Simulation summary

r2SCAN with HSE06 band edges predicts that a F_O center in BaAg2MgV2O8 (space group P-3, #147) (site 2d at 1/3 2/3 0.98) (remark: further charges may be stable) has a crossing-point barrier for nonradiative multiphonon hole capture by the center in charge state 0 of 0.85 eV.
r2SCAN with HSE06 band edges predicts that a N_S center in Sm2Ti2O5S2 (space group I4/mmm, #139) (remark: further charges may be stable) has a classical barrier for electron capture by multiphonon emission at a center of charge 0 of 0.26 eV.
r2SCAN with HSE06 band edges predicts that a Bi_Ga center in Bi25GaO39 (space group P1, #1) (remark: further charges may be stable) has a classical barrier for electron capture by multiphonon emission at a center of charge +1 of 0.37 eV.
r2SCAN with HSE06 band edges gives a Nb_Zr center in ZrF4 (space group P2_1/c, #14) a crossing-point barrier for nonradiative multiphonon hole capture by the center in charge state 0 of 3.11 eV.
r2SCAN with HSE06 band edges gives Mn on Ca's site in β-Ca2SiO4 (space group P21/c) (site 4e at 0.02 0.0 0.3) (remark: further charges may be stable) a classical barrier for electron capture by multiphonon emission at a center of charge +1 of 0.56 eV.
r2SCAN with HSE06 band edges predicts that a Fe_Ga center in InGa3O6 (space group P-1, #2) (site 2i at 0.42 0.69 0.82) has a classical barrier for electron capture by multiphonon emission at a center of charge +1 of 0.56 eV.
r2SCAN with HSE06 band edges predicts that a Sn_Bi center in tetragonal zircon BiVO4 has a crossing-point barrier for nonradiative multiphonon hole capture by the center in charge state -1 of 0.47 eV.
DD-RSH-CAM gives Hf on Sr's site in cubic SrTiO3 (space group Pm-3m) (remark: further charges may be stable; The perfect crystal gains by a distortion that a defect or a carrier set off in another calculation, so it is probably unstable at 0 K, and these numbers are for the undistorted form) a crossing-point barrier for nonradiative multiphonon hole capture by the center in charge state +1 of 2.02 eV.
r2SCAN with HSE06 band edges predicts that a Fe_Ta center in B-Ta2O5 has a classical barrier for electron capture by multiphonon emission at a center of charge -1 of 0.59 eV.
r2SCAN with HSE06 band edges gives a F_O center in Rb2Na3ReO6 (space group C2/m, #12) (site 4i at 0.3 0 0.67) (remark: further charges may be stable) a crossing-point barrier for nonradiative multiphonon hole capture by the center in charge state 0 of 0.47 eV.
r2SCAN with HSE06 band edges predicts that interstitial O in RbYO2 (space group R-3m) (remark: further charges may be stable) has a crossing-point barrier for nonradiative multiphonon hole capture by the center in charge state -2 of 0.60 eV.
r2SCAN with HSE06 band edges gives a Cl_O center in ilmenite LiNbO3 a crossing-point barrier for nonradiative multiphonon hole capture by the center in charge state 0 of 1.87 eV.
r2SCAN with HSE06 band edges gives a F_O center in LiC2O2 (space group C2/m, #12) (site 4i at 0.19 0 0.13) a crossing-point barrier for nonradiative multiphonon hole capture by the center in charge state 0 of 0.08 eV.
r2SCAN with HSE06 band edges gives Mn on Pb's site in Na4PbO4 (space group P-1) (remark: further charges may be stable) a classical barrier for electron capture by multiphonon emission at a center of charge +2 of 0.60 eV.
r2SCAN with HSE06 band edges predicts that a Ge_As center in Ga2Al2As2O9 (space group Pbam, #55) has a classical barrier for electron capture by multiphonon emission at a center of charge 0 of 0.34 eV.
r2SCAN with HSE06 band edges gives Mn incorporated on the Y sublattice in wakefieldite (VYO4) (remark: further charges may be stable) a classical barrier for electron capture by multiphonon emission at a center of charge 0 of 0.12 eV.
r2SCAN+rVV10 with HSE06 band edges predicts that a Mo_V center in ScVTe2O8 (space group P2_1/c, #14) has a crossing-point barrier for nonradiative multiphonon hole capture by the center in charge state 0 of 1.21 eV.
r2SCAN with HSE06 band edges predicts that a Cu_Nb center in CuNb13O33 (space group C2/m, #12) (site 4i at 0.14 0 0.97) (remark: further charges may be stable; By its imaginary polar vibration the perfect crystal would distort at 0 K, and these numbers are for the undistorted form) has a classical barrier for electron capture by multiphonon emission at a center of charge -2 of 0.51 eV and a vertical emission energy for radiative electron capture by the -2 state of 1.15 eV.
r2SCAN with HSE06 band edges predicts that a Ta_i center in M'-LuTaO4 (space group P2/c, #13) has a crossing-point barrier for nonradiative multiphonon hole capture by the center in charge state +4 of 0.67 eV.
r2SCAN with HSE06 band edges predicts that interstitial Cu in TeO3 (space group R-3c) (remark: further charges may be stable) has a classical barrier for electron capture by multiphonon emission at a center of charge +3 of 0.19 eV and a vertical emission energy for radiative electron capture by the +3 state of 0.78 eV.
r2SCAN with HSE06 band edges gives a native vanadium interstitial in Bi4V2O11 (space group P-1, #2) (remark: further charges may be stable) a crossing-point barrier for nonradiative multiphonon hole capture by the center in charge state +4 of 0.84 eV.
r2SCAN with HSE06 band edges predicts that a Nb_Zr center in La2Zr2O7 (space group C2/m, #12) has a crossing-point barrier for nonradiative multiphonon hole capture by the center in charge state 0 of 2.73 eV.
r2SCAN with HSE06 band edges gives a Cl_O center in Sr4Nb2O9 (space group P6_3/m, #176) (site 12i at 0.08 0.35 0.6) a crossing-point barrier for nonradiative multiphonon hole capture by the center in charge state 0 of 1.74 eV.
DD-RSH-CAM predicts that a Hf_Ba center in tetragonal perovskite BaTiO3 (remark: further charges may be stable; By its imaginary polar vibration the perfect crystal would distort at 0 K, and these numbers are for the undistorted form) has a crossing-point barrier for nonradiative multiphonon hole capture by the center in charge state +1 of 1.10 eV and a free-to-bound emission peak (radiative hole capture, initial q = +1) of 2.36 eV.